Calculated properties

## perovskite-type EuRh₃B, (100)-oriented surface
RPBE results
N adsorption energy (RPBE): -0.07 eV
O adsorption energy (RPBE): -0.62 eV
RPBE adsorption energy difference E_ads(N) − E_ads(O): 0.55 eV

## orthorhombic ZrCoSn (#62), (101)-oriented surface
RPBE results
N adsorption energy (RPBE): -1.27 eV

## ThRu2SiP (P4/mmm), (001) surface
RPBE results
N adsorption energy (RPBE): -0.88 eV

## YNiAl2 (Cmcm), (010) surface
RPBE results
N adsorption energy (RPBE): -1.49 eV

## Ca2Rh5B4 (Fmmm), (010) surface
RPBE results
N adsorption energy (RPBE): -0.64 eV

## tetragonal LaIr₂As₂ (#129), (100)-oriented surface
RPBE results
N adsorption energy (RPBE): 0.00 eV
O adsorption energy (RPBE): -0.83 eV
RPBE adsorption energy difference E_ads(N) − E_ads(O): 0.83 eV

## tetragonal ReRh₂Pt (#99), (001)-oriented surface
RPBE results
N adsorption energy (RPBE): -0.85 eV
O adsorption energy (RPBE): 0.00 eV
RPBE adsorption energy difference E_ads(N) − E_ads(O): -0.85 eV

## orthorhombic WIr₂ (#63), (001)-oriented surface
RPBE results
N adsorption energy (RPBE): -0.97 eV
O adsorption energy (RPBE): -0.51 eV
RPBE adsorption energy difference E_ads(N) − E_ads(O): -0.46 eV